First-principles data

| formula | theory | remark | result |
|---|---|---|---|
| a-Zn0.61In0.29Si0.1O1.24 | r2SCAN with HSE06's shift | a learned potential made the glass | optical constant n at 633 nm 2.017 |
| amorphous As60Te40 | a learned potential | - | ρ 5.211 g/cc; total atomic number density 32.69 atoms/nm³; mean coordination number 2.695 |
| a-In0.58Ge0.23Mg0.13Al0.06O1.55 | r2SCAN+rVV10 | a learned potential made the glass | ρ 5.727 g/cc; tensile modulus 99.3 GPa; mean coordination of the cations 5.20; average bond length 2.049 Å; per-atom formation energy -1.98 eV atom⁻¹ |
| a-Ge0.17As0.22Se0.24S0.37 | r2SCAN+rVV10 | a learned potential made the glass | ρ 3.491 g/cc; tensile modulus 15.6 GPa; mean coordination number 2.56; average bond length 2.323 Å; per-atom formation energy -0.159 eV atom⁻¹ |
| amorphous silicon-carbon-hydrogen (19 at.% Si, 42 at.% C and 39 at.% H, 1.984 g/cm3) | r2SCAN with HSE06's shift | a learned potential made the glass; this method failed a lab check: refractive index | optical constant n at 633 nm 2.230 |
| a-Zr0.62Si0.38O2 | r²SCAN | a learned potential made the glass | static relative permittivity 13.9 |
| a-Zr0.58Ta0.3Nb0.12O2.21 | r²SCAN | a learned potential made the glass | static relative permittivity 22.9 |
| a-Si0.21As0.22Te0.57 | r2SCAN with HSE06's shift | a learned potential made the glass | optical constant n at 1550 nm 3.365 |
| a-Si0.75Zr0.17B0.08O1.96 | r2SCAN with HSE06's shift | a learned potential made the glass | calculated Tauc band gap 6.04 eV; optical constant n at 633 nm 1.560 |
| amorphous silicon-carbon-hydrogen (59 at.% Si, 21 at.% C and 20 at.% H, 2.345 g/cm3) | r2SCAN+rVV10 | a learned potential made the glass | tensile modulus 127 GPa; average bond length 2.126 Å; per-atom formation energy 0.191 eV atom⁻¹; P 0.64 GPa |
| a-Sn0.38Zn0.33Hf0.29O1.67 | r2SCAN+rVV10 | a learned potential made the glass | ρ 7.175 g/cc; tensile modulus 122 GPa; mean coordination of the cations 5.51; average bond length 2.060 Å; per-atom formation energy -2.33 eV atom⁻¹ |
| a-Sn0.39In0.34W0.15Zr0.12O1.98 | r2SCAN with HSE06's shift | a learned potential made the glass | calculated Tauc band gap 3.47 eV; optical constant n at 633 nm 2.067 |
| amorphous Hf57Al31Ti6Zr6 oxide | r²SCAN | a learned potential made the glass | static relative permittivity 16.9 |
| amorphous Si66Zr19La15 oxynitride with 59% N | r2SCAN+rVV10 | a learned potential made the glass | ρ 4.077 g/cc; tensile modulus 131 GPa; mean coordination of the cations 4.80; average bond length 2.005 Å; per-atom formation energy -2.05 eV atom⁻¹ |
| a-Si0.66Al0.22Ca0.12O1.77 | r2SCAN with HSE06's shift | a learned potential made the glass | calculated Tauc band gap 6.94 eV; optical constant n at 633 nm 1.514 |
| a-Hf0.53Ta0.25Al0.22O2.02 | r2SCAN+rVV10 | a learned potential made the glass | ρ 7.921 g/cc; tensile modulus 128 GPa; mean coordination of the cations 5.79; average bond length 2.018 Å; per-atom formation energy -3.42 eV atom⁻¹ |